Simulation summary

compound & space group & experimental value & method & result \\
\hline
rutile GeO2 & P42/mnm & bulk modulus 257.6 GPa (rutile, ultrasonics) & revPBE+D3, Reuss's bound, as under hydrostatic pressure & bulk modulus 210 GPa \\
CdSb & Pbca & a = 6.47 Å (300 K, on the paper's own axes) & B3LYP & cell parameter a 6.759 Å; b 8.433 Å; cell parameter along the c axis 8.821 Å \\